formula  space group  case  functional  DMFT gap in the paramagnetic phase [eV]  largest single-axis instantaneous local moment from dynamical mean-field theory [μ_B]
Mn2VGe  Fm-3m  j: 0.95, double counting: fixed, kelvin: 600  r²SCAN+DMFT at 600 K with J = 0.95 eV and a fixed double counting, paramagnetic  0.0  2.57